Computed values

PBEsol on rescaled r2SCAN geometries run on copper (Cu) (Fm3̄m), pair of substitutional aluminum (replacing copper) and interstitial nitrogen atoms, cell with 108 lattice sites, defect–defect distance 4.05 Å, 1 bridging host atom, N 6-fold coordinated to Cu (remark: not checked against measurements) finished: E_bind (> 0 attractive, < 0 repulsive) = 0.011 eV
r2SCAN+rVV10 run on one Ru atom on suspended single-layer 1H-WSe₂ with two adjacent Se2 double vacancies, each an empty column (remark: this method missed its lab check) finished: depth of the deepest binding site below the free-atom energy (positive if bound) = 5.22 eV, transition-state energy for penetration relative to the free atom = -4.94 eV, most favorable site energy measured from bulk ruthenium = 1.45 eV, ΔETS for passing through the sheet (ref. bulk Ru) = 1.73 eV, energy at the global minimum site vs. adatom on the pristine sheet = -3.04 eV, transition-state energy for passing through the sheet, relative to an adatom on the pristine sheet = -2.76 eV